Task: estimate the HISS result for an O vacancy near the interface of amorphous HfO2 on amorphous In2O3 (1.0 Å into the amorphous HfO2 from interface 1) (remark: one site in one model; one charge is only metastable; the same calculation in HSE06 missed its lab check).
Answer: ε(+1/0) − E_VBM, a-In2O3 3.52 eV